SiH2(NEt2)2 adsorbed on amorphous SiO2 with 4.1 OH per nm² (associative (non-dissociative) adsorption at 0.69 nm⁻²) was studied in rev-vdW-DF2//r2SCAN+rVV10 (remark: the same calculation in r2SCAN+rVV10 missed its lab check; one small patch, and a learned potential made the glass; the surface is metastable, as it has a lower form), where its adsorption energy, negative when adsorption is favourable equals -1.09 eV.